We ran r²SCAN+rVV10 on a supported Ir_2 cluster on NH$_2$- and NH-covered β-Si$_3$N$_4$(10-10) (4.5 and 4.5 per nm², respectively) (most favorable lying-down configuration) (remark: a lower flat form between the capping groups may have been missed) and found that its shortest Ir-Ir bond length in the cluster is 2.26 angstrom, its d$_{min}$(N_surf) is 2.07 angstrom, its cluster net charge from Bader analysis is -0.28 e, its μ$_{spin}$(cluster), Hirshfeld is 1.9 Bohr magnetons and its energy to detach the cluster from the support with its shape held frozen (positive if bound) is 2.90 eV.